transition-state theory on optB88-vdW//r2SCAN+rVV10 run on bare Cu(111) surface, reaction [CH3O3S]* + Ru(tmm)(CO)3 → [CH3O3S]Ru(tmm)(CO)2* + CO (Ru(tmm)(CO)3 = tricarbonyl(trimethylenemethane)ruthenium) at a full inhibitor layer of methanesulfonic acid (bound by MeSO3H → CH3SO3* + ½ H2; 5.4 per nm²), 1.48 nm² cell, gas at 10 Pa (remark: not checked against measurements; an unconfirmed saddle; the reference layer relaxed to a lower form; with estimated vibrations) finished: log10 of the net rate per site in s⁻¹ at 150 °C, ignoring competing reactions = -16.3, log10 of the net rate per site in s⁻¹ at 250 °C, ignoring competing reactions = -13.4, log10 of the net rate per site in s⁻¹ at 350 °C, ignoring competing reactions = -11.4
transition-state theory on HSE06-D3(BJ)//r2SCAN+rVV10 run on amorphous SiO2 with 4.1 OH per 100 Å² of surface, reaction CoCp(CO)2 → Co(C5H5)(CO)* + CO (CoCp(CO)2 = dicarbonyl(cyclopentadienyl)cobalt) at a full inhibitor layer of acetic acid (bound by AcOH + OH* → C2H3O2* + H2O; 3.4 per nm²), 1.45 nm² cell, gas at 10 Pa (remark: not checked against measurements; from a constrained structure, not a true saddle; one patch of a glass that a learned potential made; the slab has a lower form; with estimated vibrations) finished: log10 of the net rate per site in s⁻¹ at 150 °C, ignoring competing reactions = -18.8, log10 of the net rate per site in s⁻¹ at 250 °C, ignoring competing reactions = -15.2, log10 of the net rate per site in s⁻¹ at 350 °C, ignoring competing reactions = -12.8
transition-state theory on ωB97M-V//r2SCAN+rVV10 run on amorphous Al2O3 with 7.2 OH per 100 Å² of surface, reaction O-H* + InMe3 → O-InMe2* + CH4 (InMe3 = trimethylindium) at a full inhibitor layer of aniline (bound by aniline + OH* → C6H6N* + H2O; 4.5 per nm²), less one molecule per cell,, 1.11 nm² cell, gas at 10 Pa (remark: not checked against measurements; one patch of a glass that a learned potential made; the slab has a lower form; with estimated vibrations) finished: log10 of the net rate per site in s⁻¹ at 150 °C, ignoring competing reactions = -5.8, log10 of the net rate per site in s⁻¹ at 250 °C, ignoring competing reactions = -5.3, log10 of the net rate per site in s⁻¹ at 350 °C, ignoring competing reactions = -5.0
transition-state theory on optB88-vdW//r2SCAN+rVV10 run on bare Ru(0001), reaction [C6H5S]* + Ru(tmm)(CO)3 → [C6H5S]Ru(tmm)(CO)2* + CO (Ru(tmm)(CO)3 = tricarbonyl(trimethylenemethane)ruthenium) at a full inhibitor layer of benzenethiol (bound by PhSH → C6H5S* + ½ H2; 1.9 per nm²), 1.57 nm² cell, gas at 10 Pa (remark: not checked against measurements; from a constrained structure, not a true saddle; with estimated vibrations) finished: log10 of the net rate per site in s⁻¹ at 150 °C, ignoring competing reactions = -6.7, log10 of the net rate per site in s⁻¹ at 250 °C, ignoring competing reactions = -5.7, log10 of the net rate per site in s⁻¹ at 350 °C, ignoring competing reactions = -4.9
transition-state theory on r2SCAN+rVV10 run on bare TiN(100), reaction Ru(cymene)(chd) → Ru(cymene)* + chd* (Ru(cymene)(chd) = (1,3-cyclohexadiene)(p-cymene)ruthenium) at a full inhibitor layer of acetic acid (bound by AcOH → C2H3O2* + ½ H2; 5.6 per nm²), 1.78 nm² cell, gas at 10 Pa (remark: not checked against measurements; a surface atom is drawn up, over an unknown barrier; from a constrained structure, not a true saddle; its electronic state is in doubt; the final products' energy is unknown; the inhibitors move aside, over an unknown barrier; with estimated vibrations) finished: log10 of the net rate per site in s⁻¹ at 150 °C, ignoring competing reactions = -71.5, log10 of the net rate per site in s⁻¹ at 250 °C, ignoring competing reactions = -58.3, log10 of the net rate per site in s⁻¹ at 350 °C, ignoring competing reactions = -49.3
transition-state theory on optB88-vdW//r2SCAN+rVV10 run on amorphous HfO2 with 6.7 OH per nm², reaction O-H* + Hf(NMe2)4 → O-Hf(NMe2)3* + HNMe2 (Hf(NMe2)4 = tetrakis(dimethylamido)hafnium) at a full inhibitor layer of butyl(dimethylamino)dimethylsilane (bound by SiMe2(nBu)(NMe2) + H* → SiC6H15* + C2H7N; 2.5 per nm²), less one molecule per cell,, 1.19 nm² cell, gas at 10 Pa (remark: not checked against measurements; one patch of a glass that a learned potential made; with estimated vibrations) finished: log10 of the net rate per site in s⁻¹ at 150 °C, ignoring competing reactions = 2.0, log10 of the net rate per site in s⁻¹ at 250 °C, ignoring competing reactions = 0.3, log10 of the net rate per site in s⁻¹ at 350 °C, ignoring competing reactions = -0.8
transition-state theory on optB88-vdW//r2SCAN+rVV10 run on H-terminated Si(100)-(2×1), one H per surface dimer atom, reaction Si-H* + Mo(NtBu)2(NMe2)2 → Si-(Mo(NtBu)2(NMe2)2·H)* (Mo(NtBu)2(NMe2)2 = bis(tert-butylimido)bis(dimethylamido)molybdenum), 2.36 nm² cell, gas at 10 Pa (remark: r2SCAN+rVV10 missed its lab check on sticking probabilities; the product can fall back, so it assumes a further step that takes 1 s; with estimated vibrations) finished: log10 of the net rate per site in s⁻¹ at 150 °C, ignoring competing reactions = -9.9, log10 of the net rate per site in s⁻¹ at 250 °C, ignoring competing reactions = -11.0, log10 of the net rate per site in s⁻¹ at 350 °C, ignoring competing reactions = -11.7, log10 of the net rate per site in s⁻¹ at 450 °C, ignoring competing reactions = -12.2
transition-state theory on r2SCAN+rVV10 run on bare W(110) surface, reaction WF6 → WF5* + F* at a full inhibitor layer of acetic acid (bound by AcOH → C2H3O2* + ½ H2; 7.4 per nm²), 1.48 nm² cell, gas at 10 Pa (remark: not checked against measurements; from a constrained structure, not a true saddle; the adsorbed precursor is ionized, so this holds only at about one per cell; the inhibitors move aside, over an unknown barrier; the product can fall back, so it assumes a further step that takes 1 s; the top may be a constrained point on the way into the layer; with estimated vibrations) finished: log10 of the net rate per site in s⁻¹ at 250 °C, ignoring competing reactions = -18.5, log10 of the net rate per site in s⁻¹ at 400 °C, ignoring competing reactions = -14.5, log10 of the net rate per site in s⁻¹ at 550 °C, ignoring competing reactions = -13.2
transition-state theory on HSE06-D3(BJ)//r2SCAN+rVV10 run on a-MoO3 with 4.1 OH/nm² (Mo native oxide model), reaction O-[C4H12NSi]* + Ru(EtCp)2 → O-Ru(EtCp)* + [C4H12NSi]EtCp (Ru(EtCp)2 = bis(ethylcyclopentadienyl)ruthenium) at a full inhibitor layer of bis(dimethylamino)dimethylsilane (bound by SiMe2(NMe2)2 + H* → SiC4H12N* + C2H7N; 2.0 per nm²), 1.46 nm² cell, gas at 10 Pa (remark: not checked against measurements; a structure isn't fully relaxed; from a constrained structure, not a true saddle; one patch of a glass that a learned potential made; with estimated vibrations) finished: log10 of the net rate per site in s⁻¹ at 150 °C, ignoring competing reactions = -33.8, log10 of the net rate per site in s⁻¹ at 250 °C, ignoring competing reactions = -27.1, log10 of the net rate per site in s⁻¹ at 350 °C, ignoring competing reactions = -22.7
transition-state theory on rev-vdW-DF2//r2SCAN+rVV10 run on bare Co(0001) surface, reaction Hf(OiPr)4 → Hf(OiPr)3* + OiPr* (Hf(OiPr)4 = tetraisopropoxohafnium), 1.47 nm² cell, gas at 10 Pa (remark: this method missed its lab check on sticking probabilities; the product can fall back, so it assumes a further step that takes 1 s) finished: log10 of the net rate per site in s⁻¹ at 150 °C, ignoring competing reactions = 3.8, log10 of the net rate per site in s⁻¹ at 250 °C, ignoring competing reactions = 3.5, log10 of the net rate per site in s⁻¹ at 350 °C, ignoring competing reactions = 1.1, log10 of the net rate per site in s⁻¹ at 450 °C, ignoring competing reactions = -1.3
transition-state theory on ωB97M-V//r2SCAN+rVV10 run on amorphous Si2N2O with 1.7 NH2, 3.4 OH and 3.4 NH per nm², reaction O-H* + Ru(PhEt)(Et-chd) → O-Ru(Et-chd)(PhEt·H)* (Ru(PhEt)(Et-chd) = (1-ethyl-1,4-cyclohexadiene)(ethylbenzene)ruthenium), 1.18 nm² cell, gas at 10 Pa (remark: r2SCAN+rVV10 missed its lab check on sticking probabilities; a higher saddle may lie on the way; a lower path may exist; an unconfirmed saddle; crowded by its periodic images; from a constrained structure, not a true saddle; its edge-sharing tetrahedra may be unusually reactive; one patch of a glass that a learned potential made; the product can fall back, so it assumes a further step that takes 1 s; the slab has a lower form; with estimated vibrations) finished: log10 of the net rate per site in s⁻¹ at 150 °C, ignoring competing reactions = -17.0, log10 of the net rate per site in s⁻¹ at 250 °C, ignoring competing reactions = -16.9, log10 of the net rate per site in s⁻¹ at 350 °C, ignoring competing reactions = -16.8, log10 of the net rate per site in s⁻¹ at 450 °C, ignoring competing reactions = -16.7
transition-state theory on r2SCAN+rVV10 run on OH-terminated a-WO3 (4.1 OH/nm²) as a model for tungsten native oxide, reaction Ru(chd)(CO)3 → C9H7O3Ru* + H* (by C-H scission; Ru(chd)(CO)3 = tricarbonyl(1,3-cyclohexadiene)ruthenium), 1.46 nm² cell, gas at 10 Pa (remark: this method missed its lab check on sticking probabilities; a by-product's leaving isn't counted; a higher saddle may lie on the way; an unconfirmed saddle; an upper limit; one patch of a glass that a learned potential made; other bonds change too; the product can fall back, so it assumes a further step that takes 1 s; the product isn't quite the equation's; with estimated vibrations) finished: log10 of the net rate per site in s⁻¹ at 150 °C, ignoring competing reactions = -21.7, log10 of the net rate per site in s⁻¹ at 250 °C, ignoring competing reactions = -20.4, log10 of the net rate per site in s⁻¹ at 350 °C, ignoring competing reactions = -19.5, log10 of the net rate per site in s⁻¹ at 450 °C, ignoring competing reactions = -18.8